First-principles data

| Compound | Symmetry | Case | Method | Remark | Result |
|---|---|---|---|---|---|
| polar orthorhombic (Pca21) HfO2 with Sc on 9.38% of the cation sites and V on 9.38% of the cation sites | - | stress-free, one quasi-random Hf26Sc3V3O64 cell, single domain, axis 1 the long one and 3 along the polarization as counted from fluorite | LDA | not checked against measurements; functionals disagree widely | piezoelectric modulus e33 -1.33 C m⁻² |
| 1st intermediate of aq. Y-O cleavage by H3PO4 (YF2(H2O)-OY(OH)2(H2O), cluster model for Y2O3) | - | 3 further explicit waters, etchant at 1 mol/L, a path on which the metal first binds the new group; at this point: with the bond whole and a new group other than water on the metal | ωB97M-V/SMD//B3LYP-D4 | - | bond order (Wiberg) of the Y–O linkage to the departing fragment 0.48; q_IAO(central Y) 1.46 e; leaving O atom charge (IAO) -0.81 e |
| NiAl | Pm-3m | randomly placed V atoms on Al sites, 11.8 per 100 lattice sites, or 24% of the Al sites, begun with parallel moments, atoms at rest, averaged over directions, two spin channels in parallel | PBEsol + Kubo-Greenwood | spin mixing could raise it | electrical resistivity in the T → 0 limit 117 μΩ·cm; ratio of residual resistivity ρ0 to defect content 9.9 μΩ cm per % of sites |
| CaF2(s) | Fm-3m | etch reaction CaF2(s) + H2(g) → CaHF(g) + HF(g) | ωB97M-V//r2SCAN+rVV10 | only r2SCAN+rVV10 has a lab check's verdict | overall reaction energy, normalized per atom removed 6.70 eV |
| V_O defect in the vicinity of the interface between Al2O3 and the As-terminated (001) surface of In0.5Ga0.5As | - | 2.8 Å into the amorphous Al2O3 from interface 1, the upper As-terminated (001) face of In0.5Ga0.5As against Al2O3, total charge +2, reaction: H in the O vacancy + H on a nearby anion → the vacancy + H2 | r2SCAN | one path at one site in one model; a route with other bond changes is lower; only H's modes are counted; not checked against measurements | ZPE correction to the forward barrier (H) -0.145 eV; forward-barrier shift from zero-point motion with deuterium -0.103 eV; zero-point contribution to the barrier of the back reaction with hydrogen -0.028 eV; ZPE(transition state) − ZPE(final state) for deuterium -0.020 eV; ΔE_ZPE (reaction, H) -0.118 eV; ZPE correction to the reaction energy (D) -0.083 eV |
| elementary step MoO2Br2* → MoO2Br* + Br* on NH-covered Mo(321) with 12.6 preadsorbed NH per nm² | - | cell cross-section 1.11 nm^2 | harmonic transition-state theory on r2SCAN+rVV10//rev-vdW-DF2 | the same calculation in rev-vdW-DF2 missed its lab check on clean surfaces' barriers; it may split as it lands; a ligand has nearly left the adsorbed molecule; may be too fast, as any rise to the separated fragments isn't counted | 200 °C forward rate constant, log10(k/s⁻¹) 10.5; 300 °C forward rate constant, log10(k/s⁻¹) 10.9; 400 °C forward rate constant, log10(k/s⁻¹) 11.1 |
| short-circuited Pt(111)/Hf0.5Zr0.5O2(111)/Pt(111) capacitor with the film in the ferroelectric Pca2_1 phase | - | 6 cation planes thick, ordered alloy, fcc Pt strained to fit the film, abrupt single-domain model, polarization counted from cubic fluorite, with 1/2 O added for each outermost cation at its top interface, polarized toward the top interface | TASK on r2SCAN+rVV10 geometries | the same calculation in HSE06 missed its lab check; an electrode reconstructed; the film became distorted at an interface | electron Schottky barrier height with polarization pointing away from the interface 3.17 eV; Φn (P pointing toward the interface) 4.20 eV; depth of the valence-band maximum below the electrode Fermi level (P away from the interface) 2.21 eV; EF − EV at the interface that the polarisation points towards 1.17 eV |
| In-Zn-O in the amorphous phase (In:Zn at. ratio 2:1) | - | In atom (neighbours O at 2.08, 2.11, 2.17, 2.25 and 2.35 Å; H at 1.81 Å; nearest metal Zn at 3.03 Å; 1.81 Å from the defect) at interstitial H (charge -1; as H on metal; nearest metals In at 1.8 Å, In at 1.8 Å, In at 3.2 Å, In at 3.5 Å and In at 3.6 Å) | r2SCAN | not checked against measurements; a learned potential made the glass; usually not the lowest form at this charge; includes a lasting rearrangement of the glass; without the cell's charged background, about 0.2 eV higher per unit of positive charge; with the core hole its sign may differ | initial-state chemical shift of the In 1s binding energy from its mean in the defect-free film -0.15 eV; ΔEB(In 1s, initial state) with respect to the same site in the defect-free cell 0.16 eV |
| titanium disilicide | Cmcm | unsupported nanowire of diameter 1.51 nm with its axis along [001], made, Ti15Si30 per period, 45 atoms in total | RPBE on rescaled r2SCAN geometries | - | max. site magnetic moment 0.28 μB; minimum atomic magnetic moment m_min (negative when opposite to the largest moment) -0.02 μB; summed site magnetic moments Σm_i per 45-atom cell 0.72 μB |
| diamond cubic elemental silicon | Fd-3m | substitutional platinum atom paired with an interstitial oxygen atom (Pt_Si–O_i), energetically preferred configuration in each charge state | r2SCAN | - | Ω_rel for q = +1 with EF at the valence-band maximum 10.9 Å3; relaxation volume in charge state +1 with the Fermi level at the conduction band minimum 8.1 Å3; minimum dE_f/dε over defect orientations for biaxial tensile strain in the (001) plane, q = +1, EF at the VBM -114 meV/%; max. slope of formation energy vs. (001) biaxial tensile strain across orientational variants of the defect, q = +1, EF = VBM -21 meV/%; lowest slope of formation energy vs. tensile strain among defect orientations, uniaxial stress along [110], charge +1, Fermi level at the valence band maximum -117 meV/%; upper limit over orientations of the formation energy vs. tensile strain slope, uniaxial stress along [110], charge +1, Fermi energy at the valence band edge 44 meV/% |
| α-cristobalite SiO2(101) surface with 4.9 NH2 groups per nm² | - | etch step (*O)SiF3 + HCl(g) → *OH + SiClF3(g) (HCl breaking the last Si-O back bond; once the site has reacted with 2 HF), supercell cross-section 1.63 nm² | transition-state theory on HSE06-D3(BJ)//r2SCAN+rVV10 | r2SCAN+rVV10 missed its lab check on barriers; a higher saddle may lie on the way; a proton is already shared or passed in the adsorbed state; the surface is metastable, as it has a lower form | decadic logarithm of the barrier-crossing rate constant in s⁻¹ from the adsorbed state at 25 °C -16.9; decadic logarithm of the barrier-crossing rate constant in s⁻¹ from the adsorbed state at 250 °C -4.1; decadic logarithm of the barrier-crossing rate constant in s⁻¹ from the adsorbed state at 600 °C 2.8 |
| In-Zn-O in the amorphous phase (In:Zn at. ratio 1:2) | - | Zn atom (bonded to 4 O at 1.93 to 2.03 Å), pristine structure from quench run 6 | r2SCAN | such values missed their lab check; a learned potential made the glass | ⁶⁷Zn quadrupole coupling C_Q (eQV_zz/h) 17.4 MHz; asymmetry parameter η of the electric field gradient tensor 0.84 |